Simulation summary

With PET-MAD-S 1.6 (machine-learned potential), we obtain for Ba₄Po₃S [Pm3̄m] (remark: without LO-TO splitting) a highest Γ-point phonon frequency of 113 cm^-1. Calculations on SrThBr₆ [R3̄] with DFT-r2SCAN (remark: without LO-TO splitting) yield a highest Γ-point phonon frequency of 187 cm^-1.